Formula; Symmetry; Theory; Cell volume per atom [Å3/atom]
Zn₃SSe₂; Cc; PET-MAD-S 1.6 (machine-learned potential); 22
Cr₂GdSi₂; I4/mmm; PET-OMat-S (machine-learned potential); 16